Calculated properties

SiH2(NEt2)2 adsorbed on bare TiN(111), ending in Ti, coverage 0.68 per nm², intact by r2SCAN+rVV10 (remark: the slab's magnetism is unchecked; the slab's magnetism is probably much exaggerated; at best metastable, as a reacted form is lower in r2SCAN+rVV10) -> largest change in d(C–N) from the free to the adsorbed molecule 0.035 Å